Calculated properties

Q: What does ωB97X-D3(BJ) give for the gas-phase protolysis Ru(Me-amd)2(CO)2 + HN(CH3)2 → Ru(N(CH3)2)(Me-amd)(CO)2 + HMe-amd (HMe-amd: N,N'-dimethylacetamidine, Me-amd: N,N'-dimethylacetamidinate)?
A: The distance between the newly bonded H and N atoms in the second product is 1.00 Å and the Mayer's bond order for the new hydrogen-nitrogen bond in the second-listed product is 0.97.

Q: What does ωB97X-D3(BJ) give for the transition state of the gas-phase silylation Ta((CH3)3CN)(N(CH3)2)3 + SiH2Cl2 → Ta((CH3)3CN)(N(CH3)2)2(SiHCl2) + HN(CH3)2 (on the singlet surface)?
A: The distance between the H and N atoms of the bond being made is 1.25 Å and the Mayer bond order of the forming H-N bond is 0.39.